Calculated properties

Task: estimate the DFT (PBE) result for a magnesium-for-aluminum substitution (site 1 of 3) in triclinic ordered Ga0.5Al0.5As (space group #1) (substituted fraction x = 1/6) (remark: doubtful).
Answer: substitution energy 0.79 eV